r2SCAN+rVV10 run on cadmium orthoborate (011) surface (P-1) finished: ionization potential = 6.20 eV
r2SCAN+D4 run on hafnium triselenide (001) surface (P2_1/m) finished: ionization potential = 5.58 eV
r2SCAN run on Ca5Ga6O14 (110) surface (Cmc2_1) finished: ionization potential = 6.00 eV